r²SCAN+rVV10 run on Br10 K3 O1 Re2 (space group I422) finished: magnetic moment per atom = 0.00 Bohr magnetons per atom
r²SCAN+U run on Cl6 Hg1 In2 Np1 (space group R3) finished: magnetic moment per atom = 0.30 Bohr magnetons per atom
r2SCAN meta-GGA run on Pd5 Pt6 Rh1 (space group Immm) finished: magnetic moment per atom = 0.44 Bohr magnetons per atom
r²SCAN+U run on CsUCl6 (space group R-3m) finished: magnetic moment per atom = 0.00 Bohr magnetons per atom